First-principles data

compound; system; functional; remark; result
aqueous oxidation of the Si-Si bond of Si(OH)3-SiH2BH3⁻ (a cluster model of boron-doped silicon) by H2O2; +3 explicit H2O, 1 M etchant, 1-step oxidation; r2SCAN-D4/SMD//B3LYP-D4; "this method missed its lab check; another saddle is lower in this method"; "Gibbs energy of activation at 25 °C taken as the largest increase from the reactants or any preceding minimum 71.1 kJ/mol; log10 of the per-bond transition state theory rate in s⁻¹ at 25 °C in 1 M etchant 0.3"
the aqueous cleavage of the Si-C bond of Si(OH)3-CH2SiH3 (a cluster model of SiC or SiCO) by water; 6 further explicit waters, in pure water, an alternative to the lowest path found, dissociative path; ωB97M-V/SMD//B3LYP-D4; "this method missed its lab check; rough, as a constrained structure stands in for a saddle"; Gibbs energy of activation at 25 °C taken as the largest increase from the reactants or any preceding minimum 191.1 kJ/mol
the aqueous cleavage of the Ge-Ge bond of GeH(OH)2-GeH3 (a cluster model of germanium) by OH⁻ with N(CH3)4⁺; 3 further explicit waters, etchant at 1 mol/L, its parts already together, associative path; ωB97M-V/C-PCM//B3LYP-D4; "this method missed its lab check; ωB97M-V's barriers for Ge and SiGe are far above those from measured etch rates"; "Gibbs energy of activation at 25 °C taken as the largest increase from the reactants or any preceding minimum 47.6 kJ/mol; log10 k (Eyring, per bond, k in s⁻¹, 25 °C, 1 M preassociated etchant) 4.4"
the aqueous cleavage of the W-O bond of WO2(OH)-OWO2OH (a cluster model of WO3) by HF; 6 further explicit waters, etchant at 1 mol/L, an alternative to the lowest path found, a path on which the metal first binds the new group; ωB97M-V/SMD//B3LYP-D4; "this method missed its lab check; the vibrations don't confirm a saddle; the metal has fewer neighbors than in many solids, so may react far more easily than its film; the metal may hold too few waters; ωB97M-V's barriers on metals are below measured ones; forms with a further bridge, which can be much lower, were left out"; Gibbs energy of activation at 25 °C taken as the largest increase from the reactants or any preceding minimum 70.0 kJ/mol